Computed values

At the r2SCAN level, a neutral Cr interstitial in AgCrTiS4 (P2/m) (28 atoms per supercell, pure elements as reference) shows a defect formation energy of -0.05 eV.

At the r2SCAN level, a (101) slab of PtAl4Ge (approximately 14 Å thick, indexed in the ordered unit cell, with Ga on the outermost Al sites) shows a computed band gap of 0.00 eV.